Computed values

Crystal, Space group, Theory, Result
Sr3La3ScTe8, R-3m, DFT-HSE06, calculated band gap 0.0 eV
Ir2CeB2C, I4/mmm, DFT-r2SCAN, states at the Fermi level 0.31 per eV per atom